First-principles data

a-In–Ga–Zn–O with cation ratio In:Ga:Zn = 2:1:3, O atom (bonded to 2 In and 1 Ga at 1.86 to 2.18 Å), non-defective cell, melt-quench realization 7 by HSE06 on r2SCAN geometries (remark: such values missed their lab check; a learned potential made the glass) => ¹⁷O QCC (C_Q) 4.27 MHz